Calculated properties

Q: What does LDA give for L12-ordered PtFe3?
A: The total magnetic moment per atom is 2.00 μB per atom.
Measurements on it find a saturation moment per atom of 2.24 μB (Cu3Au type, 0 K, ordered state).

Task: estimate the TPSS result for ordered Ga0.375Al0.625As (Cm, #8).
Answer: electron band mass 0.10 m0

Q: What does SCAN give for the (11-20) face of CuPt-ordered In0.5Ga0.5As (R3m, #160) (8.3 Å film)?
A: The CBM depth below vacuum is 3.88 eV.

Task: estimate the WC result for Ga substituting for Sn in SnGe9Si2 (P3m1) (1 in 4) (remark: doubtful: it includes the strain energy of another functional's geometry).
Answer: substitutional energy -0.41 eV